{"compound": "Ag2ZnSnTe4", "space_group": "I-4", "method": "r²SCAN and r²SCAN+rVV10", "electronic permittivity": 11.2, "ionic permittivity": 2.06, "refractive index": 3.35, "birefringence": 0.072, "reflectance below the gap": 0.292, "electronic polarisability [Å³ per formula unit]": 46.6}
{"compound": "TlSmSe₂", "space_group": "R3̄m, No. 166", "method": "r²SCAN and r²SCAN+rVV10", "electronic permittivity": 7.50, "ionic permittivity": 13.5, "refractive index": 2.74, "birefringence": 0.078, "reflectance below the gap": 0.216, "electronic polarisability [Å³ per formula unit]": 19.3}
{"compound": "P2Se2O9", "space_group": "Cc", "method": "DFT (r2SCAN)", "electronic permittivity": 3.97, "ionic permittivity": 27.3, "refractive index": 1.99, "birefringence": 0.161, "reflectance below the gap": 0.110, "electronic polarisability [Å³ per formula unit]": 18.4}
{"compound": "MgPdF₆", "space_group": "R3̄, No. 148", "method": "hybrid DFT (HSE06)", "electronic permittivity": 2.62, "refractive index": 1.62, "birefringence": 0.018, "reflectance below the gap": 0.056, "electronic polarisability [Å³ per formula unit]": 8.04}
{"compound": "Ba₇Sn(BO₃)₆", "space_group": "R3̄, No. 148", "method": "hybrid DFT (HSE06)", "electronic permittivity": 2.99, "refractive index": 1.73, "birefringence": 0.006, "reflectance below the gap": 0.071, "electronic polarisability [Å³ per formula unit]": 45.3}
{"compound": "Tb(OH)₂Cl", "space_group": "P2₁/m, No. 11", "method": "hybrid DFT (HSE06)", "electronic permittivity": 3.22, "refractive index": 1.79, "birefringence": 0.060, "reflectance below the gap": 0.081, "electronic polarisability [Å³ per formula unit]": 7.26}
{"compound": "SrCa₃Sn₄O₁₂", "space_group": "Pm, No. 6", "method": "hybrid DFT (HSE06)", "electronic permittivity": 3.77, "refractive index": 1.94, "birefringence": 0.007, "reflectance below the gap": 0.103, "electronic polarisability [Å³ per formula unit]": 28.9}
{"compound": "Y₃NbO₇", "space_group": "C222₁, No. 20", "method": "hybrid DFT (HSE06)", "electronic permittivity": 4.10, "refractive index": 2.03, "birefringence": 0.041, "reflectance below the gap": 0.115, "electronic polarisability [Å³ per formula unit]": 17.8}
{"compound": "8H-ZnS", "space_group": "P63mc", "method": "DFT (r2SCAN)", "electronic permittivity": 5.42, "ionic permittivity": 3.08, "refractive index": 2.33, "birefringence": 0.005, "reflectance below the gap": 0.159, "electronic polarisability [Å³ per formula unit]": 5.57, "measured": "ZnS (phase not stated): electronic permittivity 5.1 (from n squared), refractive index 2.356 (Ag-activated); ZnS (wurtzite, P63mc): size of the birefringence 0.004 (single crystal, at 1400 nm)"}
{"compound": "CrSO₄·5H₂O", "space_group": "P1̄, No. 2", "method": "r²SCAN+U+rVV10 and HSE06", "electronic permittivity": 2.34, "ionic permittivity": 3.46, "refractive index": 1.53, "birefringence": 0.026, "reflectance below the gap": 0.044, "electronic polarisability [Å³ per formula unit]": 13.3}
{"compound": "Y₃RuO₇", "space_group": "Amm2, No. 38", "method": "hybrid DFT (HSE06)", "electronic permittivity": 5.04, "refractive index": 2.24, "birefringence": 0.052, "reflectance below the gap": 0.147, "electronic polarisability [Å³ per formula unit]": 19.2}
{"compound": "Ba2YInTe5", "space_group": "Cmc21", "method": "r²SCAN and r²SCAN+rVV10", "electronic permittivity": 7.56, "ionic permittivity": 6.51, "refractive index": 2.75, "birefringence": 0.167, "reflectance below the gap": 0.218, "electronic polarisability [Å³ per formula unit]": 53.4}
{"compound": "K₂TiSi₆O₁₅", "space_group": "P1̄, No. 2", "method": "hybrid DFT (HSE06)", "electronic permittivity": 2.61, "refractive index": 1.61, "birefringence": 0.040, "reflectance below the gap": 0.055, "electronic polarisability [Å³ per formula unit]": 26.6, "measured": "refractive index 1.69 (davanite, at 589 nm, greatest principal value)"}
{"compound": "Cs2TlVF6", "space_group": "R-3m", "method": "r²SCAN+U and HSE06", "electronic permittivity": 2.56, "ionic permittivity": 8.57, "refractive index": 1.60, "birefringence": 0.002, "reflectance below the gap": 0.053, "electronic polarisability [Å³ per formula unit]": 16.1}
{"compound": "Ag2MgGeS4", "space_group": "Pmn21", "method": "hybrid DFT (HSE06)", "electronic permittivity": 5.20, "refractive index": 2.28, "birefringence": 0.096, "reflectance below the gap": 0.152, "electronic polarisability [Å³ per formula unit]": 24.9}
{"compound": "Sr2LaTa3O11", "space_group": "Immm", "method": "hybrid DFT (HSE06)", "electronic permittivity": 3.93, "refractive index": 1.98, "birefringence": 0.080, "reflectance below the gap": 0.108, "electronic polarisability [Å³ per formula unit]": 28.7}
{"compound": "double perovskite Ba₂HoRuO₆", "method": "hybrid DFT (HSE06)", "electronic permittivity": 5.03, "refractive index": 2.24, "birefringence": 0.000, "reflectance below the gap": 0.147, "electronic polarisability [Å³ per formula unit]": 19.8}
{"compound": "AlPSe₂S₂", "space_group": "P222, No. 16", "method": "hybrid DFT (HSE06)", "electronic permittivity": 4.15, "refractive index": 2.04, "birefringence": 0.132, "reflectance below the gap": 0.116, "electronic polarisability [Å³ per formula unit]": 19.8}
{"compound": "Ca₂Mo₃O₈", "space_group": "P1̄, No. 2", "method": "r²SCAN+U and HSE06", "electronic permittivity": 4.56, "ionic permittivity": 8.67, "refractive index": 2.14, "birefringence": 0.484, "reflectance below the gap": 0.131, "electronic polarisability [Å³ per formula unit]": 22.6}
{"compound": "MoTe4Br", "space_group": "P-1", "method": "hybrid DFT (HSE06)", "electronic permittivity": 9.74, "refractive index": 3.12, "birefringence": 0.663, "reflectance below the gap": 0.265, "electronic polarisability [Å³ per formula unit]": 32.6}
{"compound": "YWO₄", "space_group": "Cmmm, No. 65", "method": "r²SCAN+U and HSE06", "electronic permittivity": 4.47, "ionic permittivity": 40.7, "refractive index": 2.11, "birefringence": 0.283, "reflectance below the gap": 0.128, "electronic polarisability [Å³ per formula unit]": 10.0}
{"compound": "BaSrInSbO₆", "space_group": "F4̄3m, No. 216", "method": "hybrid DFT (HSE06)", "electronic permittivity": 3.85, "refractive index": 1.96, "birefringence": 0.000, "reflectance below the gap": 0.106, "electronic polarisability [Å³ per formula unit]": 16.2}
{"compound": "thallium hexafluoroantimonate (TlSbF₆)", "space_group": "R3̄m, No. 166", "method": "hybrid DFT (HSE06)", "electronic permittivity": 2.30, "refractive index": 1.52, "birefringence": 0.020, "reflectance below the gap": 0.042, "electronic polarisability [Å³ per formula unit]": 9.68}
{"compound": "Ca10O(PO4)6", "space_group": "P-6", "method": "hybrid DFT (HSE06)", "electronic permittivity": 2.70, "refractive index": 1.64, "birefringence": 0.002, "reflectance below the gap": 0.059, "electronic polarisability [Å³ per formula unit]": 45.9, "measured": "Ca10O(PO4)6 (voelckerite (apatite group)): refractive index 1.633 (at 589 nm)"}
{"compound": "HgCdS₂", "space_group": "Pna2₁, No. 33", "method": "hybrid DFT (HSE06)", "electronic permittivity": 6.22, "refractive index": 2.49, "birefringence": 0.014, "reflectance below the gap": 0.183, "electronic polarisability [Å³ per formula unit]": 15.4}
{"compound": "Ca₄Al₃CrSiBO₁₄", "space_group": "P1, No. 1", "method": "r²SCAN+U and HSE06", "electronic permittivity": 2.96, "ionic permittivity": 7.09, "refractive index": 1.72, "birefringence": 0.016, "reflectance below the gap": 0.070, "electronic polarisability [Å³ per formula unit]": 27.4}
{"compound": "BaPdTeO6", "space_group": "P312", "method": "hybrid DFT (HSE06)", "electronic permittivity": 4.09, "refractive index": 2.02, "birefringence": 0.375, "reflectance below the gap": 0.115, "electronic polarisability [Å³ per formula unit]": 16.7}
{"compound": "NaCoH₂BP₂O₉", "space_group": "P2₁/c, No. 14", "method": "r²SCAN+U and HSE06", "electronic permittivity": 2.48, "ionic permittivity": 3.03, "refractive index": 1.57, "birefringence": 0.027, "reflectance below the gap": 0.050, "electronic polarisability [Å³ per formula unit]": 13.4}
{"compound": "Ba₄Ir₃NbO₁₂", "space_group": "R3̄m, No. 166", "method": "hybrid DFT (HSE06)", "electronic permittivity": 6.42, "refractive index": 2.53, "birefringence": 0.831, "reflectance below the gap": 0.188, "electronic polarisability [Å³ per formula unit]": 42.4}
{"compound": "Sr₂Sn₃O₈", "space_group": "C2/m, No. 12", "method": "hybrid DFT (HSE06)", "electronic permittivity": 3.28, "refractive index": 1.81, "birefringence": 0.118, "reflectance below the gap": 0.083, "electronic polarisability [Å³ per formula unit]": 20.0}
{"compound": "CaLa₃VO₈", "space_group": "Cmcm, No. 63", "method": "DFT (r2SCAN)", "remark": "has imaginary modes", "electronic permittivity": 3.95, "refractive index": 1.99, "birefringence": 0.069, "reflectance below the gap": 0.109, "electronic polarisability [Å³ per formula unit]": 24.2, "highest polar longitudinal frequency [cm-1]": 883}
{"compound": "Ca₂TiVO₆", "space_group": "P2₁/c, No. 14", "method": "hybrid DFT (HSE06)", "electronic permittivity": 5.43, "refractive index": 2.33, "birefringence": 0.051, "reflectance below the gap": 0.160, "electronic polarisability [Å³ per formula unit]": 15.6}